When a Cp overlayer on the (111) face of platinum (surface cell area 1.69 nm²) is calculated with r2SCAN+rVV10//rev-vdW-DF2 (remark: not checked against measurements; a forced packing, past saturation), the mean energy of formation per adsorbate from CH4(g) and H2(g) at 4.7 per nm² is 6.11 eV.